r2SCAN run on SnIn2Ag9 [P4/mmm] (remark: metallic, and in good metals electrons carry most of the heat) finished: B/G = 3.89, longitudinal wave velocity = 3.51 km s⁻¹, transverse sound velocity = 1.54 km s⁻¹, mean sound velocity vm = 1.73 km s⁻¹, Debye temperature = 195 K, lower limit of lattice thermal conductivity = 0.52 W/(m K)
r2SCAN shifted to the HSE06 gap run on MnCa2N2 [C2/m] finished: theoretical absorption threshold measured from the band-gap energy = 0.01 eV, direct optical absorption onset E_onset at 10 μm⁻¹ = 0.68 eV, direct contribution to the absorption coefficient at 589 nm = 23 per μm, maximum theoretical PV efficiency for a 0.5-micrometer-thick absorber (direct absorption only) = 21.4 %
r2SCAN run on Ga3AgSr2Ge4 [P-4m2] finished: N_4d(EF) of Sr in states/(eV·Sr atom) = 0.17, N_4d(EF) of Ag in states/(eV·Ag atom) = 0.054, N_4s(EF) of Ga in states/(eV·Ga atom) = 0.093, N_4p(EF) of Ga in states/(eV·Ga atom) = 0.16, N_4s(EF) of Ge in states/(eV·Ge atom) = 0.057, N_4p(EF) of Ge in states/(eV·Ge atom) = 0.32
HSE06 run on UNaS3 [P2_1/m] finished: theoretical direct band gap = 2.14 eV